1. Rh2 cluster adsorbed on monolayer MoSe$_2$, most favorable adsorption geometry found, cluster unreacted with the surface: rev-vdW-DF2 (remark: the same calculation in r2SCAN+rVV10 missed its lab check; rests on an intact structure that is metastable against reacting with the surface) binding energy per atom against isolated adatoms (positive if bound) 0.28 eV, energy to detach one atom as an isolated adatom 0.57 eV, energy per atom relative to the bulk metal 2.83 eV, binding energy per atom against free atoms (positive if bound) 3.28 eV
2. clean TiN(100) surface with an adsorbed Mo_3 cluster, most favorable adsorption geometry found, cluster unreacted with the surface: r²SCAN+rVV10 (remark: this method missed its lab check) binding energy per atom against isolated adatoms (positive if bound) 1.46 eV, energy to detach one atom as an isolated adatom 2.08 eV, energy per atom relative to the bulk metal 2.54 eV, binding energy per atom against free atoms (positive if bound) 3.45 eV
3. clean GaN(10$\bar{1}$0) surface with an adsorbed Sb_6 cluster, most favorable adsorption geometry found, cluster unreacted with the surface: r²SCAN+rVV10 (remark: this method missed its lab check; a larger cell may hold a lower, longer shape) binding energy per atom against isolated adatoms (positive if bound) 0.92 eV, energy to detach one atom as an isolated adatom 0.65 eV, binding energy per atom against free atoms (positive if bound) 3.29 eV, energy to split into adsorbed clusters of 4 and 2 atoms 0.30 eV, energy to split into adsorbed clusters of 3 and 3 atoms 1.61 eV
4. Mg_4 on clean distorted-cubic TaN(100), most favorable adsorption geometry found, cluster unreacted with the surface: r²SCAN+rVV10 (remark: this method missed its lab check; a larger cell may hold a lower, longer shape; the program warned about an electronic state; the slab's magnetism may be an artefact; a soft, vacancy-free slab, unlike the real crystal) binding energy per atom against isolated adatoms (positive if bound) 0.40 eV, energy to detach one atom as an isolated adatom 0.36 eV, energy per atom relative to the bulk metal 0.09 eV, binding energy per atom against free atoms (positive if bound) 1.73 eV, energy to split into adsorbed clusters of 2 and 2 atoms 0.44 eV
5. clean AlN(10$\bar{1}$0) surface with an adsorbed Au_3 cluster, most favorable adsorption geometry found, cluster unreacted with the surface: rev-vdW-DF2 (remark: the same calculation in r2SCAN+rVV10 missed its lab check) binding energy per atom against isolated adatoms (positive if bound) 0.61 eV, energy to detach one atom as an isolated adatom 0.52 eV, energy per atom relative to the bulk metal 0.62 eV, binding energy per atom against free atoms (positive if bound) 2.75 eV
6. Mo4 cluster adsorbed on monolayer MoS$_2$, most favorable adsorption geometry found, cluster unreacted with the surface: DFT (PBEsol) (remark: the same calculation in r2SCAN+rVV10 missed its lab check; rests on an intact structure that is metastable against reacting with the surface) binding energy per atom against isolated adatoms (positive if bound) 2.22 eV, energy to detach one atom as an isolated adatom 3.61 eV, energy per atom relative to the bulk metal 2.92 eV, binding energy per atom against free atoms (positive if bound) 4.20 eV, energy to split into adsorbed clusters of 2 and 2 atoms 4.32 eV
7. clean RuO$_2$(110) surface with an adsorbed Co_2 cluster, most favorable adsorption geometry found, cluster unreacted with the surface: RPBE (remark: the same calculation in r2SCAN+rVV10 missed its lab check; rests on an intact structure that is metastable against reacting with the surface; the slab's magnetism may be an artefact) binding energy per atom against isolated adatoms (positive if bound) 0.01 eV, energy to detach one atom as an isolated adatom 0.02 eV, energy per atom relative to the bulk metal 1.38 eV, binding energy per atom against free atoms (positive if bound) 2.97 eV
8. Ru_2 cluster on the clean W-terminated WC(0001) surface, most favorable adsorption geometry found, cluster unreacted with the surface: r²SCAN+rVV10 (remark: this method missed its lab check) binding energy per atom against isolated adatoms (positive if bound) 0.11 eV, energy to detach one atom as an isolated adatom 0.22 eV, energy per atom relative to the bulk metal 0.59 eV, binding energy per atom against free atoms (positive if bound) 6.08 eV